DFT results

| Crystal | Symmetry | Case | Functional | EA [eV] |
|---|---|---|---|---|
| Al3P2As (11-20) | P3m1 | slab thickness = 5.9 Å | DFT (LDA) | 5.37 |